Q: What does vdW-DF-cx give for Ru substituting for Fe in ilmenite TiFeO3 (R-3) (1 in 8)?
A: The DOS near EF (about ±0.4 eV) is 0.347 states/eV per atom, the degree of spin polarisation around EF is -95.93 %, the net spin magnetisation per cell is 28 μ_B and the highest spin magnetic moment among all atomic sites is 3.553 μ_B.

Task: estimate the revPBE result for TlW6O18 (P6mm) (remark: doubtful).
Answer: DOS near EF (about ±0.4 eV) 0.080 states/eV per atom

Q: What does DFT (PBE) give for orthorhombic W₂C?
A: The DOS near EF (about ±0.4 eV) is 0.481 states/eV per atom.

Task: estimate the DFT (PBEsol) result for Ta₂NbRu₃ (P4/mmm) (remark: doubtful: the average over energy may be far from the value at the Fermi level itself, and can even change the other way).
Answer: DOS near EF (about ±0.4 eV) 0.836 states/eV per atom

Q: What does r2SCAN meta-GGA give for Sn_Si in WGeSi (Cmcm) (1/12 substitution)?
A: The DOS near EF (about ±0.4 eV) is 0.174 states/eV per atom.

Task: estimate the r2SCAN+rVV10 result for Ta₃Sn (Pm-3n) (remark: doubtful).
Answer: DOS near EF (about ±0.4 eV) 0.857 states/eV per atom

Task: estimate the DFT (PBE) result for a neutral Ta vacancy (site 1 of 2) in Ta2NbVN4 (Cm) (24-atom cell).
Answer: DOS near EF (about ±0.4 eV) 0.279 states/eV per atom, degree of spin polarisation around EF 22.48 %, net spin magnetisation per cell 1.289 μ_B and highest spin magnetic moment among all atomic sites 0.729 μ_B

Task: estimate the DFT (PBE) result for TaNbN (P1).
Answer: DOS near EF (about ±0.4 eV) 0.389 states/eV per atom

Task: estimate the rev-vdW-DF2 result for P_Se (next to 2 Sn and 1 Ta) in TaSnS₂Se₂ (Pm) (1/8 substitution).
Answer: DOS near EF (about ±0.4 eV) 0.312 states/eV per atom

Q: What does DFT-LDA give for P_O (3-fold site) in orthorhombic SrCuO₂ (25% P substitution)?
A: The DOS near EF (about ±0.4 eV) is 0.285 states/eV per atom.

Q: What does DFT-LDA give for Cd substituting for Al in Al (Fm-3m) (3.7% Cd) (remark: doubtful: the k-mesh, or the interpolation on it, may be too coarse)?
A: The DOS near EF (about ±0.4 eV) is 0.396 states/eV per atom.

Task: estimate the DFT (PBEsol) result for Ti2MoNi (Fm-3m).
Answer: DOS near EF (about ±0.4 eV) 0.638 states/eV per atom

Task: estimate the revPBE+D3(BJ) result for V_N⁰ in Hf₄C₃N (R-3m) (32-site supercell).
Answer: DOS near EF (about ±0.4 eV) 0.180 states/eV per atom

Q: What does vdW-DF-cx give for YRu₃B₂ (P6/mmm)?
A: The DOS near EF (about ±0.4 eV) is 0.644 states/eV per atom.

Q: What does DFT (PBE) give for Y₂RhZn (P4/mmm)?
A: The DOS near EF (about ±0.4 eV) is 0.692 states/eV per atom.

Task: estimate the DFT (PBEsol) result for Nb_Ta⁰ (site 1 of 2) in TiTaNbO₆ (C2/m) (36-site supercell).
Answer: DOS near EF (about ±0.4 eV) 0.345 states/eV per atom